{"formula": "NbCo2Zn", "sg": "#225", "xc": "DFT (r2SCAN)", "L* (CIELAB colour)": 79, "redness (a*)": 0.00, "CIELAB yellow-blue coordinate b*": -2, "colour coordinate C* (CIELAB)": 2}
{"formula": "La5ZnGa4", "sg": "#123", "xc": "DFT (r2SCAN)", "L* (CIELAB colour)": 83, "redness (a*)": -4, "CIELAB yellow-blue coordinate b*": 0.00, "colour coordinate C* (CIELAB)": 4}
{"formula": "Mg6Pd5Cu", "sg": "#71", "xc": "DFT (r2SCAN)", "L* (CIELAB colour)": 85, "redness (a*)": 2, "CIELAB yellow-blue coordinate b*": 14, "colour coordinate C* (CIELAB)": 14}
{"formula": "HfRh5In4", "sg": "#123", "xc": "DFT (r2SCAN)", "L* (CIELAB colour)": 73, "redness (a*)": 0.00, "CIELAB yellow-blue coordinate b*": 4, "colour coordinate C* (CIELAB)": 4}
{"formula": "HfZnIn", "sg": "P-6m2", "xc": "DFT (r2SCAN)", "L* (CIELAB colour)": 74, "redness (a*)": 1, "CIELAB yellow-blue coordinate b*": 2, "colour coordinate C* (CIELAB)": 2}
{"formula": "La2CoZnSb", "sg": "#123", "xc": "r²SCAN+rVV10", "L* (CIELAB colour)": 73, "redness (a*)": 3, "CIELAB yellow-blue coordinate b*": -1, "colour coordinate C* (CIELAB)": 3}
{"formula": "CeCoGe3", "sg": "I4mm", "xc": "DFT (r2SCAN)", "L* (CIELAB colour)": 80, "redness (a*)": -3, "CIELAB yellow-blue coordinate b*": 5, "colour coordinate C* (CIELAB)": 6}
{"formula": "ScMg5", "sg": "#12", "xc": "DFT (r2SCAN)", "L* (CIELAB colour)": 89, "redness (a*)": -1, "CIELAB yellow-blue coordinate b*": 1, "colour coordinate C* (CIELAB)": 1}
{"formula": "CaAu2In", "sg": "#225", "xc": "DFT (r2SCAN)", "L* (CIELAB colour)": 94, "redness (a*)": 0.00, "CIELAB yellow-blue coordinate b*": 5, "colour coordinate C* (CIELAB)": 5}
{"formula": "AgMn7O12", "sg": "#204", "xc": "r²SCAN+U", "L* (CIELAB colour)": 51, "redness (a*)": 6, "CIELAB yellow-blue coordinate b*": -3, "colour coordinate C* (CIELAB)": 7}
{"formula": "LaRuSn2", "sg": "Cmcm", "xc": "DFT (r2SCAN)", "L* (CIELAB colour)": 70, "redness (a*)": 2, "CIELAB yellow-blue coordinate b*": 2, "colour coordinate C* (CIELAB)": 3}
{"formula": "Cu2ZnSnSe3S", "sg": "#8", "xc": "DFT (r2SCAN)", "L* (CIELAB colour)": 58, "redness (a*)": -3, "CIELAB yellow-blue coordinate b*": 2, "colour coordinate C* (CIELAB)": 4}
{"formula": "YMg2Zn4", "sg": "#71", "xc": "DFT (r2SCAN)", "L* (CIELAB colour)": 85, "redness (a*)": 2, "CIELAB yellow-blue coordinate b*": 3, "colour coordinate C* (CIELAB)": 3}
{"formula": "La3AgN3", "sg": "P4/mmm", "xc": "DFT (r2SCAN)", "L* (CIELAB colour)": 54, "redness (a*)": 0.00, "CIELAB yellow-blue coordinate b*": -6, "colour coordinate C* (CIELAB)": 6}
{"formula": "CaPt2O4", "sg": "#131", "xc": "DFT (r2SCAN)", "L* (CIELAB colour)": 70, "redness (a*)": -8, "CIELAB yellow-blue coordinate b*": 41, "colour coordinate C* (CIELAB)": 42}
{"formula": "LaMg3Rh8", "sg": "#160", "xc": "DFT (r2SCAN)", "L* (CIELAB colour)": 85, "redness (a*)": -1, "CIELAB yellow-blue coordinate b*": 5, "colour coordinate C* (CIELAB)": 5}
{"formula": "HgSnPo", "sg": "#129", "xc": "r²SCAN+rVV10", "L* (CIELAB colour)": 85, "redness (a*)": 1, "CIELAB yellow-blue coordinate b*": 1, "colour coordinate C* (CIELAB)": 1}
{"formula": "Mg2Zn2Ga3", "sg": "#12", "xc": "DFT (r2SCAN)", "L* (CIELAB colour)": 91, "redness (a*)": 0.00, "CIELAB yellow-blue coordinate b*": -1, "colour coordinate C* (CIELAB)": 1}
{"formula": "Pt2FeAl", "sg": "#59", "xc": "DFT (r2SCAN)", "L* (CIELAB colour)": 80, "redness (a*)": 0.00, "CIELAB yellow-blue coordinate b*": 3, "colour coordinate C* (CIELAB)": 4}
{"formula": "Pd2ZnIn4", "sg": "#166", "xc": "DFT (r2SCAN)", "L* (CIELAB colour)": 88, "redness (a*)": 3, "CIELAB yellow-blue coordinate b*": -1, "colour coordinate C* (CIELAB)": 3}
{"formula": "Fe2Ge", "sg": "#139", "xc": "DFT (r2SCAN)", "L* (CIELAB colour)": 78, "redness (a*)": 1, "CIELAB yellow-blue coordinate b*": 2, "colour coordinate C* (CIELAB)": 2}
{"formula": "La3Ni4Ga7", "sg": "C2/m", "xc": "DFT (r2SCAN)", "L* (CIELAB colour)": 80, "redness (a*)": 2, "CIELAB yellow-blue coordinate b*": 4, "colour coordinate C* (CIELAB)": 5}
{"formula": "HfPSe", "sg": "#71", "xc": "DFT (r2SCAN)", "L* (CIELAB colour)": 67, "redness (a*)": -1, "CIELAB yellow-blue coordinate b*": -6, "colour coordinate C* (CIELAB)": 6}
{"formula": "Mn2NiAl", "sg": "I-4m2", "xc": "DFT (r2SCAN)", "L* (CIELAB colour)": 76, "redness (a*)": 3, "CIELAB yellow-blue coordinate b*": -3, "colour coordinate C* (CIELAB)": 4}
{"formula": "Mg8Cu2Au", "sg": "#12", "xc": "DFT (r2SCAN)", "L* (CIELAB colour)": 92, "redness (a*)": 2, "CIELAB yellow-blue coordinate b*": 1, "colour coordinate C* (CIELAB)": 2}
{"formula": "VNi6Zn5", "sg": "Cmmm", "xc": "DFT (r2SCAN)", "L* (CIELAB colour)": 83, "redness (a*)": -2, "CIELAB yellow-blue coordinate b*": 4, "colour coordinate C* (CIELAB)": 5}
{"formula": "Ir", "sg": "#166", "xc": "DFT (r2SCAN)", "L* (CIELAB colour)": 88, "redness (a*)": 1, "CIELAB yellow-blue coordinate b*": -1, "colour coordinate C* (CIELAB)": 1}
{"formula": "Sc2Rh5GeSi2", "sg": "#127", "xc": "DFT (r2SCAN)", "L* (CIELAB colour)": 75, "redness (a*)": 2, "CIELAB yellow-blue coordinate b*": 4, "colour coordinate C* (CIELAB)": 5}
{"formula": "Y4PdPt3", "sg": "#25", "xc": "DFT (r2SCAN)", "L* (CIELAB colour)": 73, "redness (a*)": -1, "CIELAB yellow-blue coordinate b*": -3, "colour coordinate C* (CIELAB)": 3}
{"formula": "Pd6Cu5Sb", "sg": "#65", "xc": "DFT (r2SCAN)", "L* (CIELAB colour)": 82, "redness (a*)": -1, "CIELAB yellow-blue coordinate b*": 4, "colour coordinate C* (CIELAB)": 4}
{"formula": "Sc2TeSe", "sg": "#166", "xc": "DFT (r2SCAN)", "L* (CIELAB colour)": 62, "redness (a*)": 14, "CIELAB yellow-blue coordinate b*": 16, "colour coordinate C* (CIELAB)": 21}
{"formula": "C14 Laves phase Mg2Cu3Si", "xc": "DFT (r2SCAN)", "L* (CIELAB colour)": 83, "redness (a*)": -4, "CIELAB yellow-blue coordinate b*": -2, "colour coordinate C* (CIELAB)": 5}